First-principles data

GGA-PBE gives Pb$_3$Ge$_2$Si (11-20) [P3m1, no. 156] (9.0 Å film) a surface formation energy of 0.5 J m-2.

PET-OMAD-S (machine-learned potential) gives CdSe (001) [Fm-3m, no. 225] (17.2 Å film) a surface formation energy of 0.3 J m-2.

revPBE predicts that a neutral S vacancy (site 1 of 4) in MgZn3S4 [P3m1] (32-atom cell, from the pure elements) (remark: doubtful: it includes the strain energy of another functional's geometry) has a formation energy of 3.6 eV.

optB88-vdW predicts that a sheet of WMoSe4 [Pmmn] (1 layer) has an average electron effective mass of 0.53 m_0.

GGA-PBEsol gives TiGe$_2$O$_6$ [C2, no. 5] (remark: doubtful) a hole conductivity effective mass (directional harmonic mean) of 3.848 m_0.

LDA predicts that a F-for-O substitution (F$_\text{O}$) (next to 5 La, 2 O and 1 Sc) in ScLa$_3$O$_6$ [Amm2, no. 38] (16.7% F) has a cell spin magnetic moment of 0.955 Bohr magnetons and a maximum atom-resolved spin moment of 0.335 Bohr magnetons.

LDA predicts that a Cu-for-Co substitution (Cu$_\text{Co}$) in CoFe$_7$ [Im-3m, no. 229] (1 in 4) has a N(E) within ~0.4 eV of E$_F$ of 1.079 states/eV per atom, a spin polarization near the Fermi level of 11.19 %, a cell spin magnetic moment of 63.53 Bohr magnetons and a maximum atom-resolved spin moment of 2.186 Bohr magnetons.

r²SCAN predicts that MnHgO$_3$ [Pm-3m, no. 221] has a maximum atom-resolved spin moment of 2.430 Bohr magnetons.

GGA-PBEsol gives ZrHf (11-20) [P-6m2, no. 187] (7.9 Å film) a surface formation energy of 1.9 J m-2.

GGA-PBEsol gives gallium-site cadmium in orthorhombic indium gallium aluminum arsenide In2GaAlAs4 [Pmm2] (on 1 of 4 sublattice sites) a calculated max. energy gap near E$_F$ of 0.415 eV and a calculated energy separation between the highest filled and lowest empty states of 0.000 eV.

r²SCAN+SOC predicts that hexagonal ReB2 [P63/mmc] has a N(E) within ~0.4 eV of E$_F$ of 0.214 states/eV per atom.

optB88-vdW gives the (110) surface of Ni3Sn4 [C2/m] (11.6 Å film) (remark: doubtful: it includes the strain energy of another functional's geometry) a surface formation energy of 1.2 J m-2.

SCAN gives Sn2GeSi [R3m] a N(E) within ~0.4 eV of E$_F$ of 0.034 states/eV per atom.

LDA predicts that a two-dimensional (2D) nanosheet of rhombohedral MoS$_2$ (1 layer) has a calculated E$_g$^dir of 1.862 eV.

PBE+D4 gives RbCsBrI [I4/mmm, no. 139] a hole conductivity effective mass (directional harmonic mean) of 1.215 m_0, a G$_H$ of 7.09 GPa, a Young's modulus (Voigt–Reuss–Hill average) of 18.13 GPa, an ω$_{max}$(Γ) of the simulation cell of 82.84 cm⁻¹, a Cs$_2$BrI–Rb$_2$BrI mixing energy (P4/mmm endmembers as reference) of 8.066 meV/atom and an isotropic Poisson ratio (VRH) of 0.278.

r²SCAN gives a neutral vacancy on the In sublattice (V$_\text{In}$) (next to 1 P and 3 Sb) in In$_2$PSb [P3m1, no. 156] (36-atom cell) an average outward displacement of the defect's nearest neighbors of -0.457 angstrom and a largest host-atom relaxation distance of 0.549 angstrom.

HSE06 predicts that a neutral vacancy on the Si sublattice (V$_\text{Si}$) in willemite-II Si$_3$N$_4$ [I-43d, no. 220] (28-atom cell) has a calculated max. energy gap near E$_F$ of 3.153 eV, a calculated energy separation between the highest filled and lowest empty states of 1.408 eV, a cell spin magnetic moment of 4 Bohr magnetons and a maximum atom-resolved spin moment of 0.521 Bohr magnetons. Experimentally, undoped Si3N4 (amorphous) has a band gap of 5.0 eV (approximate value).

GGA-PBEsol gives TiNiSi [F-43m] a unit cell dimension a of 5.517 angstrom, a D$_{calc}$ of 5.327 g/cc, an average nearest-neighbour interatomic distance of 2.389 angstrom and a mean Si–neighbor distance (4 nearest neighbors) of 2.389 angstrom.

r²SCAN+D3(BJ) predicts that a neutral vacancy on the Mo sublattice (V$_\text{Mo}$) (6-fold site) in Mo$_3$B$_2$ [P4/mbm, no. 127] (30-atom cell, B-rich) has a formation energy of 2.2 eV.

GGA-PBE gives Zn$_6$CdMgO$_8$ [Imm2, no. 44] an E$_f$ of -1.5 eV per atom.

SCAN predicts that PdTeSe [P3m1, no. 156] (remark: doubtful: it includes the strain energy of another functional's geometry) has a PdTe$_2$–PdSe$_2$ mixing energy (P-3m1 endmembers as reference) of -7.974 meV/atom.

GGA-PBEsol predicts that a neutral vacancy on the O sublattice (V$_\text{O}$) in layered α-AlLiO$_2$ (under -0.75% of biaxial strain in the (0001) plane ({111} on the underlying cubic axes), 28-atom cell) has an average outward displacement of the defect's nearest neighbors of 0.007 angstrom and a largest host-atom relaxation distance of 0.052 angstrom.

HSE06@PBE predicts that a two-dimensional (2D) nanosheet of GaInSeTe [P3m1, no. 156] (4 layers) has a calculated E$_g$^dir of 0.843 eV.

GLLB-SC gives Mg2SnSiN4 [Pc] a calculated E$_{gap}$ of 4.2 eV.